First-principles data

We ran PBEsol (partly with r²SCAN force constants) + T-matrix and Boltzmann transport on interstitial Cu in AlSb (space group F-43m) (charge +1, no free-carrier scattering, 1e20 defects/cm³) (remark: the same calculation in r2SCAN missed its lab check on dopants that give free carriers; the defect's scattering is probably a little low; rough, as an atom is too loosely held to be harmonic) and found that its lattice thermal conductivity at 200 K is 34.4 W/(m K), its lattice thermal conductivity at 400 K is 18.7 W/(m K) and its lattice thermal conductivity at 600 K is 12.6 W/(m K).
We ran binary-encounter-Bethe (BEB) theory on G0W0 levels//ωB97X-D3(BJ) on gaseous SiHBr (name: bromosilylene) (remark: not checked against measurements) and found that its electron energy at the peak of the ionization cross section is 56 eV.
When substitutional Ni_Al at the coincidence boundary between NiAl (110) and N-terminated wz-AlN (0001̄) (one antisite atom per 0.93 nm², 8:11 coincidence of surface cells, 12.4° rotation, AlN strained by 3.7% and -2.7%) is calculated with GGA-PBEsol (remark: not checked against measurements; an idealized interface, with no sites tried inside the AlN), the segregation energy from a substitutional site in bulk NiAl (negative if bound) (most stable site) is -0.41 eV.
When Mo on In's site next to interstitial O in bixbyite In2O3 (space group Ia-3) (charge 0, spin 1/2, on the In site with 6 O at a mean 2.19 Å, about C1 symmetry, nucleus: O with 1 Mo at 1.80 Å and 2 In at 2.21 to 2.30 Å, part of the defect, 1.8 Å from the atom with the most spin) is calculated with HSE, the isotropic ¹⁷O hyperfine coupling a is 4.17 MHz, the axial ¹⁷O hyperfine coupling b (A∥ = a + 2b) is 5.12 MHz, the quadrupole coupling eQVzz/h of ¹⁷O is 3.75 MHz, the field-gradient asymmetry η is 0.18, the net spin on the atom (in its Voronoi cell) is -0.021 electrons and the net s spin on the atom (in its PAW sphere) is -0.001 electrons.
When the zirconium-nitrogen pair (Zr_Al–Nᵢ) in aluminum nitride (charge +1, spin 1/2, about C1 symmetry, nucleus: N with 4 Al at 1.86 to 1.91 Å, 2.79 Å from the atom with the most spin) is calculated with HSE, the net p spin on the atom (in its PAW sphere) is 0.021 electrons.
We ran HSE on an O vacancy near the interface of amorphous SiO2 on β-Ga2O3(-201) (3.7 Å into the β-Ga2O3 from interface 1, at a site bonded to 3 Ga) (remark: one site in one model; a metastable level; a nearby site is lower; a lower state of another sort isn't counted; not converged with the cell's size; this method missed its lab check) and found that its transition level above valence band of β-Ga2O3 (+2/+1) is 2.95 eV, its transition level below conduction band of β-Ga2O3 (+2/+1) is 1.24 eV, its transition level above valence band of amorphous SiO2 (+2/+1) is 3.79 eV and its transition level below conduction band of amorphous SiO2 (+2/+1) is 3.68 eV.
We ran ωB97M-V//r²SCAN+rVV10 on hexafluoroacetylacetone (enol) adsorbed on bare GaN(10-10) (coverage 1.01 per nm², intact) (remark: not checked against measurements; at best metastable, as a reacted form is lower in r2SCAN+rVV10) and found that its adsorption energy (negative if bound) is -2.95 eV.
We ran r²SCAN on HSE06 geometries on osmium replacing hafnium in monoclinic hafnia (space group P2₁/c, no. 14) (charge +3, spin 1/2, about C1 symmetry, nucleus: O with 1 Os at 1.84 Å and 2 Hf at 2.31 Å, 1.84 Å from the atom with the most spin) and found that its quadrupole coupling eQVzz/h of ¹⁷O is -5.53 MHz and its net spin on the atom (in its Voronoi cell) is 0.092 electrons.